At the DFT-r2SCAN level, the (101) face of MgRh₂P (space group Pnma, orthorhombic) shows a vacuum work function of 3.94 eV. At the DFT-r2SCAN level, RhPt₅ (space group P4/mmm, tetragonal) (ISPIN = 1) shows an E_form of -0.01 eV atom⁻¹.